Relaxed structures from a DFT study of Ni on In's site at the In core of the 90° Shockley partial in InP (F-43m)

They can include metastable forms and reference structures, such as a clean host or a free molecule. Learned potentials proposed many of the starting structures, and made any amorphous part.

The defect in the dipole's cell (In287NiP288, charge +1), relaxed in r2SCAN:
576
Lattice="20.4103 -20.5032 0.021 22.9027 20.5032 -0.0398 0 0 16.707" pbc="T T T"
P 21.25 -17.518 0.02
In 23.648 -16.651 0.024
P 16.286 -14.102 0.019
P 23.522 -14.094 0.018
In 18.705 -13.243 0.018
In 25.904 -13.196 0.014
P 11.418 -10.684 0.03
P 18.676 -10.682 0.012
P 25.877 -10.646 0.008
In 13.843 -9.812 0.013
In 21.089 -9.824 0.009
In 28.276 -9.798 0.002
P 21.135 -7.263 0.003
P 28.303 -7.246 0.004
In 16.327 -6.404 0.004
In 23.542 -6.394 0.003
In 30.705 -6.416 0.025
In 9.021 -6.306 0.022
P 30.786 -3.851 0.01
P 37.71 -3.924 0.005
P 16.455 -3.846 0
P 23.684 -3.833 -0.005
P 9.022 -3.722 0.024
In 3.995 -2.988 0.013
In 18.898 -2.997 -0.002
In 26.089 -2.953 -0.008
P 19.235 -0.45 0.025
In 1.141 0.433 0.004
In 21.666 0.435 -0.004
P 36.887 2.931 0
P 22.015 2.981 -0.008
In 17.223 3.808 -0.012
In 39.305 3.844 -0.018
In 24.442 3.865 -0.01
P 17.371 6.368 0.001
P 24.578 6.421 -0.003
P 31.874 6.353 0.044
In 19.769 7.24 -0.005
In 34.303 7.237 0
In 27.004 7.274 0.004
P 12.658 9.824 -0.011
P 19.821 9.8 0.005
P 27.063 9.84 0
In 15.053 10.644 0.034
In 22.219 10.676 -0.006
In 29.487 10.71 0.014
P 22.19 13.238 -0.01
P 29.499 13.286 -0.006
In 17.406 14.032 0.001
In 24.597 14.097 -0.015
P 24.483 16.656 -0.029
In 19.659 17.495 -0.024
P 3.569 -0.449 0.052
In 31.855 3.774 0.116
P 15.018 13.19 0.091
In 33.192 -3.081 0.293
In 8.768 0.635 0.288
P 33.943 -0.61 0.907
P 36.017 -0.627 1.749
Ni 11.113 0.724 1.667
P 12.737 -3.761 2.038
P 30.038 -0.491 2.006
P 15.49 -0.419 2.037
In 25.334 0.448 1.993
P 11.295 2.897 1.994
In 13.63 3.866 2.046
P 17.644 -17.513 2.1
In 20.054 -16.651 2.107
P 19.921 -14.099 2.104
P 27.094 -14.042 2.101
In 15.031 -13.281 2.108
In 22.324 -13.239 2.102
P 15.038 -10.702 2.104
P 22.289 -10.683 2.095
P 29.448 -10.645 2.092
In 31.862 -9.877 2.09
In 10.211 -9.785 2.12
In 17.463 -9.834 2.102
In 24.685 -9.814 2.096
P 17.516 -7.266 2.102
P 24.721 -7.26 2.088
P 31.849 -7.342 2.095
P 10.236 -7.2 2.112
In 19.941 -6.411 2.094
In 27.118 -6.409 2.088
In 12.674 -6.331 2.075
P 27.223 -3.852 2.076
P 5.261 -3.821 2.106
P 20.082 -3.85 2.093
In 36.525 -3.14 2.108
In 7.701 -2.967 2.12
In 15.214 -2.971 2.068
In 22.505 -2.973 2.078
In 29.621 -3.033 2.095
P 7.277 -0.416 2.114
P 22.882 -0.428 2.058
In 4.796 0.444 2.09
In 17.972 0.414 2.073
In 40.883 0.443 2.052
P 4.434 2.989 2.092
P 18.394 2.951 2.072
P 25.669 2.992 2.062
In 35.546 3.71 2.087
In 20.81 3.831 2.072
In 28.133 3.821 2.074
In 6.792 3.921 2.053
P 35.506 6.306 2.077
P 13.791 6.417 2.073
P 20.958 6.39 2.083
P 28.223 6.389 2.085
In 16.195 7.23 2.087
In 30.661 7.23 2.136
In 9.068 7.323 2.055
In 23.366 7.267 2.083
P 16.232 9.783 2.113
P 23.424 9.829 2.084
P 30.698 9.812 2.102
In 18.624 10.647 2.093
In 25.839 10.69 2.084
P 18.592 13.204 2.097
P 25.824 13.254 2.075
In 20.98 14.08 2.08
In 28.244 14.117 2.077
P 20.86 16.639 2.064
In 23.25 17.508 2.056
P 22.89 20.059 2.06
In 34.233 -6.53 2.226
P 33.027 2.883 2.255
P 34.174 -3.993 2.416
In 32.346 0.416 2.649
P 11.652 -0.234 3.658
In 28.808 0.429 4.038
In 37.107 0.424 4.002
In 11.526 -2.79 4.107
P 26.415 -0.433 4.124
P 39.595 -0.44 4.069
In 21.655 0.431 4.141
In 14.272 0.462 4.1
P 14.817 2.982 4.121
P 22.016 2.977 4.149
In 24.446 3.847 4.147
In 39.303 3.829 4.14
In 10.356 3.974 4.055
P 24.473 16.651 4.148
In 19.658 17.523 4.14
P 21.256 -17.525 4.193
In 23.648 -16.654 4.196
P 16.282 -14.115 4.19
P 23.514 -14.103 4.194
In 18.701 -13.254 4.189
In 25.898 -13.229 4.194
P 11.418 -10.696 4.202
P 18.68 -10.695 4.184
P 25.855 -10.682 4.188
In 13.836 -9.796 4.188
In 21.092 -9.834 4.183
In 28.248 -9.846 4.183
P 21.14 -7.275 4.175
P 28.248 -7.308 4.181
P 13.87 -7.215 4.176
In 30.664 -6.58 4.191
In 16.31 -6.372 4.182
In 23.543 -6.401 4.174
In 9.021 -6.301 4.202
P 30.643 -4.058 4.169
P 37.72 -3.902 4.208
P 16.411 -3.803 4.184
P 23.678 -3.845 4.163
P 9.034 -3.702 4.203
In 3.979 -2.998 4.185
In 18.871 -2.978 4.17
In 26.082 -2.98 4.16
P 3.624 -0.444 4.18
P 19.184 -0.428 4.164
In 1.193 0.43 4.166
In 8.083 0.642 4.216
P 29.335 2.948 4.184
P 36.859 2.965 4.156
P 7.949 3.138 4.193
In 17.233 3.82 4.157
P 31.868 6.344 4.248
P 17.368 6.379 4.177
P 24.58 6.409 4.162
P 10.245 6.504 4.151
In 19.769 7.24 4.171
In 34.304 7.221 4.172
In 12.646 7.302 4.157
In 27.005 7.267 4.168
P 12.642 9.839 4.173
P 19.819 9.798 4.178
P 27.063 9.835 4.169
In 15.053 10.618 4.208
In 22.216 10.673 4.173
In 29.487 10.706 4.183
P 22.187 13.234 4.168
P 29.497 13.286 4.167
In 17.404 14.044 4.19
In 24.591 14.091 4.161
In 31.837 3.765 4.338
P 15.035 13.157 4.266
In 32.929 -3.116 4.495
P 32.246 -0.627 5.132
P 30.162 -0.622 5.95
In 11.309 0.602 6.017
P 36.141 -0.501 6.148
P 20.092 -3.848 6.242
P 12.703 -3.707 6.237
In 29.582 -3.117 6.242
In 22.512 -2.973 6.248
P 22.871 -0.428 6.219
In 17.953 0.433 6.249
In 40.858 0.428 6.16
In 25.294 0.462 6.226
P 18.42 2.968 6.239
P 25.647 3.003 6.244
P 11.409 3.113 6.225
In 20.835 3.834 6.239
In 28.096 3.849 6.242
P 13.821 6.456 6.245
In 9.064 7.307 6.246
P 20.861 16.657 6.232
In 23.253 17.52 6.235
P 22.903 20.072 6.208
P 17.622 -17.525 6.271
In 20.04 -16.667 6.278
P 19.911 -14.111 6.28
P 27.089 -14.057 6.29
In 15.075 -13.24 6.281
In 22.315 -13.25 6.283
P 15.058 -10.675 6.27
P 22.28 -10.693 6.276
P 29.449 -10.655 6.273
In 31.857 -9.864 6.29
In 10.214 -9.792 6.291
In 17.48 -9.823 6.269
In 24.675 -9.82 6.273
P 17.53 -7.262 6.253
P 24.707 -7.268 6.268
P 31.85 -7.325 6.301
P 10.23 -7.205 6.291
In 19.951 -6.405 6.258
In 27.106 -6.433 6.27
In 12.661 -6.304 6.259
P 27.187 -3.881 6.263
P 5.226 -3.841 6.28
In 7.653 -2.988 6.271
In 36.522 -3.049 6.282
In 15.2 -2.908 6.279
P 7.197 -0.433 6.321
P 15.439 -0.346 6.284
In 4.745 0.436 6.283
P 4.411 2.981 6.27
In 35.642 3.834 6.288
In 6.767 3.905 6.308
In 13.822 3.915 6.251
P 20.971 6.395 6.255
P 28.211 6.408 6.264
P 35.556 6.394 6.263
In 16.225 7.262 6.273
In 23.378 7.263 6.251
In 30.648 7.252 6.312
P 16.242 9.808 6.299
P 23.426 9.825 6.259
P 30.693 9.825 6.278
In 18.638 10.655 6.268
In 25.84 10.679 6.258
P 18.606 13.206 6.269
P 25.813 13.243 6.251
In 20.987 14.096 6.253
In 28.229 14.097 6.252
In 34.245 -6.522 6.369
P 33.216 2.937 6.437
P 34.2 -3.978 6.489
In 33.852 0.463 6.825
P 10.566 -0.497 8.164
P 26.593 -0.415 8.248
In 29.092 0.441 8.19
In 37.387 0.398 8.182
P 13.889 -7.237 8.323
In 16.327 -6.398 8.337
P 16.465 -3.838 8.309
P 23.684 -3.826 8.341
In 11.305 -2.987 8.287
In 18.908 -2.981 8.329
In 26.089 -2.946 8.34
P 39.787 -0.45 8.299
P 19.273 -0.439 8.272
In 21.694 0.442 8.295
P 22.029 2.989 8.33
P 29.366 2.98 8.311
P 14.987 3.115 8.343
In 39.31 3.838 8.337
In 17.363 3.911 8.347
In 24.451 3.864 8.334
P 24.578 6.419 8.346
P 10.252 6.484 8.329
In 12.657 7.282 8.343
In 19.823 7.289 8.35
P 12.651 9.818 8.347
In 22.239 10.699 8.348
P 22.198 13.258 8.344
In 24.604 14.107 8.342
P 24.485 16.667 8.328
In 19.665 17.496 8.332
P 21.246 -17.529 8.367
In 23.636 -16.658 8.382
P 16.289 -14.108 8.372
P 23.519 -14.101 8.37
In 18.708 -13.248 8.372
In 25.897 -13.198 8.369
P 11.416 -10.683 8.386
P 18.68 -10.687 8.361
P 25.876 -10.648 8.36
In 13.841 -9.81 8.357
In 21.091 -9.824 8.362
In 28.274 -9.797 8.356
P 21.137 -7.263 8.352
P 28.303 -7.244 8.36
In 8.958 -6.395 8.385
In 23.542 -6.388 8.353
In 30.706 -6.418 8.378
P 30.786 -3.852 8.365
P 37.714 -3.922 8.36
P 8.871 -3.834 8.392
In 3.995 -2.986 8.382
P 3.651 -0.432 8.414
In 1.193 0.425 8.356
P 36.89 2.929 8.355
P 7.943 3.017 8.374
In 10.294 3.951 8.351
P 31.872 6.353 8.398
P 17.431 6.452 8.359
In 34.301 7.237 8.355
In 27.001 7.261 8.355
P 19.843 9.84 8.359
P 27.047 9.823 8.353
In 15.049 10.643 8.39
In 29.468 10.672 8.369
P 15.017 13.19 8.446
P 29.445 13.238 8.351
In 17.407 14.034 8.355
In 8.223 0.473 8.482
In 14.506 0.604 8.519
In 31.852 3.774 8.469
In 33.193 -3.083 8.647
P 33.942 -0.611 9.263
In 12.066 0.619 9.888
P 36.017 -0.627 10.103
P 12.771 -3.751 10.304
In 25.338 0.454 10.337
P 27.085 -14.053 10.446
P 15.04 -10.705 10.446
P 22.288 -10.684 10.449
P 29.445 -10.651 10.441
In 31.858 -9.878 10.448
In 17.465 -9.834 10.447
In 24.682 -9.809 10.447
P 17.519 -7.266 10.435
P 24.717 -7.253 10.441
In 19.941 -6.403 10.438
In 27.114 -6.4 10.44
In 12.683 -6.331 10.395
P 20.089 -3.84 10.427
P 27.217 -3.843 10.429
In 22.51 -2.961 10.424
In 29.617 -3.029 10.447
In 15.288 -2.947 10.395
P 15.892 -0.453 10.402
P 30.027 -0.487 10.359
P 22.887 -0.415 10.388
In 18.258 0.427 10.427
In 40.92 0.443 10.408
P 4.403 2.97 10.447
P 18.485 2.984 10.432
P 25.671 2.999 10.415
P 11.423 3.056 10.41
In 35.546 3.71 10.44
In 28.134 3.824 10.428
In 6.753 3.906 10.444
In 20.877 3.858 10.433
In 13.786 3.959 10.411
P 35.506 6.306 10.431
P 20.993 6.414 10.438
P 28.225 6.391 10.44
P 13.838 6.49 10.443
In 9.056 7.316 10.408
In 16.244 7.278 10.449
In 23.394 7.284 10.439
P 23.437 9.844 10.44
In 25.848 10.699 10.442
P 25.826 13.262 10.435
In 20.992 14.095 10.438
In 28.243 14.123 10.445
P 20.872 16.653 10.422
In 23.264 17.519 10.421
P 22.944 20.073 10.426
P 17.652 -17.516 10.455
In 20.063 -16.657 10.465
P 19.924 -14.102 10.458
In 15.033 -13.283 10.457
In 22.326 -13.243 10.461
In 10.214 -9.78 10.481
P 31.849 -7.342 10.45
P 10.238 -7.192 10.471
P 5.252 -3.817 10.48
In 36.526 -3.14 10.462
In 7.676 -2.926 10.521
In 4.845 0.432 10.53
In 30.663 7.231 10.492
P 16.25 9.822 10.472
P 30.701 9.813 10.458
In 18.643 10.673 10.451
P 18.603 13.225 10.453
In 34.233 -6.53 10.582
P 33.025 2.883 10.608
P 7.303 -0.379 10.681
P 34.174 -3.993 10.771
In 32.339 0.417 11.001
P 12.34 -0.436 12.22
P 39.603 -0.436 12.413
In 28.799 0.431 12.394
In 37.112 0.426 12.35
P 16.283 -14.112 12.542
P 23.516 -14.109 12.55
In 18.703 -13.25 12.542
In 25.898 -13.227 12.543
P 18.678 -10.689 12.535
P 25.852 -10.679 12.535
In 13.841 -9.802 12.528
In 21.09 -9.827 12.535
In 28.244 -9.838 12.528
P 21.133 -7.267 12.527
P 28.245 -7.301 12.529
P 13.879 -7.225 12.501
In 30.662 -6.576 12.543
In 16.321 -6.391 12.525
In 23.538 -6.394 12.528
P 30.64 -4.055 12.521
P 16.451 -3.828 12.512
P 23.67 -3.835 12.518
In 18.903 -2.975 12.518
In 26.076 -2.973 12.516
In 11.656 -2.904 12.453
P 26.401 -0.424 12.484
In 14.731 0.386 12.489
In 21.75 0.439 12.524
P 29.332 2.95 12.541
P 14.903 2.966 12.476
P 22.045 2.99 12.526
P 36.862 2.967 12.508
P 7.888 3.071 12.529
In 17.287 3.835 12.508
In 39.307 3.832 12.493
In 24.468 3.86 12.513
In 10.248 3.967 12.495
P 17.401 6.393 12.532
P 24.595 6.422 12.524
P 10.25 6.505 12.486
In 34.303 7.222 12.526
In 12.647 7.309 12.525
In 19.795 7.255 12.525
In 27.018 7.281 12.526
P 12.642 9.846 12.531
P 19.833 9.812 12.533
P 27.077 9.851 12.526
In 22.229 10.685 12.529
In 29.501 10.729 12.538
P 22.198 13.245 12.525
P 29.524 13.313 12.524
In 17.407 14.049 12.547
In 24.603 14.105 12.524
P 24.487 16.664 12.513
In 19.66 17.527 12.496
P 21.256 -17.527 12.557
In 23.651 -16.664 12.569
P 11.42 -10.695 12.559
In 9.044 -6.242 12.562
P 37.722 -3.898 12.563
P 9.088 -3.633 12.578
In 3.993 -2.976 12.569
P 3.683 -0.422 12.629
P 19.318 -0.437 12.57
In 1.241 0.433 12.556
P 31.868 6.346 12.605
In 15.055 10.624 12.569
P 15.037 13.163 12.623
In 31.835 3.766 12.692
In 32.927 -3.114 12.847
In 8.463 0.569 12.839
P 32.24 -0.626 13.484
In 10.979 0.595 14.101
P 30.158 -0.622 14.303
P 36.138 -0.499 14.494
In 40.849 0.433 14.509
P 17.621 -17.52 14.627
In 20.041 -16.662 14.637
P 19.911 -14.105 14.635
P 27.089 -14.039 14.639
In 15.075 -13.235 14.633
In 22.318 -13.247 14.635
P 15.054 -10.669 14.623
P 22.279 -10.689 14.628
P 29.447 -10.637 14.616
In 31.857 -9.855 14.645
In 10.216 -9.78 14.646
In 17.479 -9.821 14.625
In 24.675 -9.82 14.625
P 17.525 -7.26 14.615
P 24.704 -7.266 14.619
P 10.247 -7.192 14.639
In 19.947 -6.404 14.618
In 27.104 -6.433 14.623
In 12.693 -6.35 14.61
P 27.182 -3.88 14.615
P 5.286 -3.805 14.639
P 12.786 -3.783 14.591
P 20.089 -3.846 14.611
In 29.579 -3.117 14.595
In 15.259 -2.968 14.614
In 22.511 -2.972 14.613
In 36.52 -3.047 14.635
P 22.884 -0.427 14.631
In 18.073 0.42 14.646
In 25.304 0.463 14.608
P 4.421 2.975 14.639
P 18.421 2.964 14.614
P 25.653 3.006 14.613
P 11.386 3.095 14.565
In 20.835 3.838 14.609
In 35.642 3.835 14.639
In 6.771 3.919 14.618
In 13.768 3.883 14.551
In 28.1 3.854 14.603
P 13.827 6.433 14.592
P 20.973 6.397 14.616
P 28.215 6.414 14.622
P 35.557 6.394 14.615
In 9.059 7.327 14.574
In 16.222 7.251 14.619
In 23.381 7.27 14.611
P 23.436 9.832 14.615
P 30.698 9.836 14.633
In 18.637 10.649 14.621
In 25.85 10.695 14.615
P 18.606 13.202 14.624
P 25.838 13.261 14.608
In 20.986 14.094 14.608
In 28.258 14.134 14.61
P 20.858 16.654 14.588
In 23.249 17.52 14.593
P 22.885 20.07 14.557
P 31.85 -7.317 14.654
In 34.244 -6.518 14.724
In 7.701 -2.855 14.676
P 15.617 -0.426 14.712
In 30.65 7.261 14.669
P 16.244 9.799 14.654
P 34.199 -3.974 14.841
In 4.864 0.435 14.754
P 33.216 2.938 14.789
P 7.305 -0.338 14.958
In 33.849 0.463 15.175
P 11.594 -0.292 16.539
In 29.099 0.439 16.548
In 37.378 0.4 16.53
In 11.505 -2.856 16.65
P 39.773 -0.452 16.644
P 26.604 -0.422 16.617
P 13.888 -7.241 16.705
In 14.192 0.477 16.69
P 14.808 2.981 16.68
P 29.37 2.979 16.668
P 7.962 3.075 16.693
In 10.302 4.025 16.682
P 10.255 6.548 16.663
In 12.667 7.29 16.681
